We ran ωB97M-V/SMD//B3LYP-D4 with no outer waters on aqueous [In(C3H3NS)(H2O)5]³⁺ (octahedral, singlet, ligand bound by 1 ring N; ligand, in any protonation state: thiazole) and found that its In–N(ring) Wiberg bond index is 0.41, its minimum indium–water Wiberg bond index is 0.31 and its highest Wiberg bond index (WBI) between In and a coordinated water molecule is 0.32.
When aqueous [In(C2H3N3)(H2O)5]³⁺ (octahedral, singlet, ligand bound by 1 ring N, protonated at ring N; ligand, in any protonation state: 1,2,4-triazole) is calculated with ωB97M-V/SMD//B3LYP-D4 with no outer waters, the In–N(ring) Wiberg bond index is 0.41, the minimum indium–water Wiberg bond index is 0.31 and the highest Wiberg bond index (WBI) between In and a coordinated water molecule is 0.32.
When [In(C3H4N2)(OH)(H2O)4]²⁺(aq) (octahedral, singlet, ligand bound by 1 ring N, protonated at ring N; ligand, in any protonation state: pyrazole) is calculated with ωB97M-V/SMD//B3LYP-D4 with no outer waters, the In–N(ring) Wiberg bond index is 0.40, the Wiberg bond order of the In–hydroxide bond is 0.58, the minimum indium–water Wiberg bond index is 0.28 and the highest Wiberg bond index (WBI) between In and a coordinated water molecule is 0.29.